First-principles data

Ti at the Σ13 (510)[001] symmetric tilt grain boundary in fcc Cu, one solute atom per 0.98 nm² by r²SCAN (remark: only its sign was checked against measurements) => Rice-Wang change in cleavage work per impurity atom (negative when embrittling), impurity left in place on cleavage 1.04 eV, Δ(2γ_int), solute left at its as-cleaved site 0.17 J/m²
nitrogen at the (101̄2)[12̄10] symmetric tilt grain boundary in hcp ruthenium, one solute atom per 0.69 nm² by GGA-PBEsol (remark: only its sign in r2SCAN was checked against measurements) => ΔW_sep per solute atom (Rice-Wang), solute at the most stable site of either fracture surface, negative for embrittlement -1.62 eV
W at the Rh(111)/TiN(111) coincidence interface with Ti-terminated TiN, one solute atom per 1.00 nm², matched at 16:13 surface cells, rotated by 13.9°, TiN strained by -0.4% and -0.4% by r²SCAN (remark: this method missed its lab check; an idealized interface, with no sites tried inside the TiN; the conductor would break within itself first) => solute-induced change in the work of separation per solute atom in the Rice-Wang model, solute on the Rh side after fracture (negative = embrittling) -0.58 eV, change in the Griffith work of interfacial separation due to the solute (solute on the Rh fracture surface) -0.09 J/m²
Ru at the Σ5 (310)[001] symmetric tilt grain boundary in fcc Ir, one solute atom per 0.94 nm² by r²SCAN (remark: only its sign was checked against measurements) => ΔW_sep per solute atom (Rice-Wang), solute at the most stable site of either fracture surface, negative for embrittlement 0.02 eV, ΔW_sep per unit area with the solute on its preferred fracture surface, at the most stable site 0.00 J/m²